DFT results

tetragonal yttrium disilicide, dilute Zn impurity / DFT-r2SCAN (remark: it replaces Si; with a chemical potential of 0.0 eV for the replaced atom) / heat of solution from its element -0.79 eV
Ru2B3 (space group P63/mmc), dilute Nb solute on Ru's site / DFT-r2SCAN (remark: with a chemical potential of -0.76 eV for the replaced atom) / heat of solution from its element -0.44 eV
C49 zirconium disilicide, dilute As impurity / DFT-r2SCAN (remark: it replaces Si; with a chemical potential of -0.01 eV for the replaced atom) / heat of solution from its element 0.04 eV
A15 triniobium aluminide (space group Pm-3n, #223), dilute Sn impurity / DFT-r2SCAN (remark: it replaces Al; with a chemical potential of -1.05 eV for the replaced atom) / heat of solution from its element -1.07 eV
cubic perovskite SrNbO3 (space group Pm-3m), dilute Cu solute / DFT-r2SCAN (remark: it replaces Nb; with a chemical potential of -0.12 eV for the replaced atom) / heat of solution from its element 2.53 eV
In7Sr11 (space group Fm-3m, #225), dilute Si impurity / DFT-r2SCAN (remark: it replaces In; with a chemical potential of -0.97 eV for the replaced atom) / heat of solution from its element -0.61 eV
Hf5Te4 (space group I4/m, #87), dilute Cr impurity / DFT-r2SCAN (remark: it replaces Hf; with a chemical potential of -0.25 eV for the replaced atom) / heat of solution from its element 1.09 eV
anti-ThCr2Si2-type BiLa2O2, dilute Al impurity / DFT-r2SCAN (remark: it replaces La; with a chemical potential of -3.55 eV for the replaced atom) / heat of solution from its element -0.68 eV